Simulation summary

With HSE06, we obtain for Er2In2S (space group R-3m) a theoretical energy band gap of 0.00 eV. Calculations on Ag2 Cl6 In1 Na1 (space group R3) with r2SCAN yield an average volume per atom of 24.3 Å³ per atom.